DFT results

crystal & method & nearest-neighbour Ru_ads–Al_surf distance [Å] & nearest-neighbour F_ads–Al_surf distance [Å] & internal Ru-C bond length of the adsorbate [Å] & internal C-H bond length of the adsorbate [Å] & internal Ru-F bond length of the adsorbate [Å] \\
\hline
Ru(CH3)F4 adsorbed on Al-terminated RuAl(100) & rev-vdW-DF2 & 2.72 & 1.79 & 2.06 & 1.10 & 2.13 \\